First-principles data

| Crystal | Symmetry | Case | Theory | Remark | Result | experiment |
|---|---|---|---|---|---|---|
| tetragonal PbTiO3 | P4mm | neutral Ti vacancy, 30-atom cell, from the pure elements | MS2 | doubtful: it includes the strain energy of another functional's geometry | formation energy 13.42 eV | - |
| CrOCl | Pmmn | sheet, 1 layer | LDA+U | - | max. atomic spin moment m$_{s}$ 3.014 Bohr magnetons | - |
| Mo$_{3}$CrN$_{4}$ | P$\bar{6}$m2 | - | PBE | doubtful | density of states within about 0.2 eV of the Fermi energy 0.541 states/eV per atom | - |
| HfTi$_{3}$N$_{2}$ | Amm2 | - | rev-vdW-DF2 | - | density of states within about 0.4 eV of the Fermi energy 0.507 states/eV per atom | - |
| WMoN2 | P3m1 | neutral N vacancy (next to 3 Mo and 1 W), 36-atom cell | r2SCAN | - | density of states within about 0.4 eV of the Fermi energy 0.638 states/eV per atom | - |
| orthorhombic La$_{2}$CuO$_{4}$ | - | N$_{\mathrm{O}}$ (6-fold site), 12.5% N | r2SCAN | - | a-axis length 5.330 angstrom; unit-cell parameter b 13.21 angstrom; lattice parameter c 5.328 angstrom; average nearest-neighbor distance at the 2-coordinate dopant site 1.864 angstrom; relative change in volume per atom -1.586 % | - |
| C40 TaSi2 | P6222 | - | PBE | - | formation energy -0.47 eV/atom | formation enthalpy -28.5 kcal/mol (hexagonal, 298 K) |
| Janus SnSSe | P3m1 | two-dimensional crystal, 4 layers | HSE06@PBE | doubtful | E$_{vac}$ − E$_{VBM}$ 5.91 eV | - |